First-principles data

formula & space group & method & peak p-type ZT at 600 K with the lattice thermal conductivity scaled from 300 K \\
\hline
Sc₄C₃ & I4̄3d & derived from AMSET without the carriers' screening of phonons (r2SCAN's bands fitted to HSE06's, with spin-orbit coupling), and from the phonons' Boltzmann equation (r2SCAN) & 0.24 \\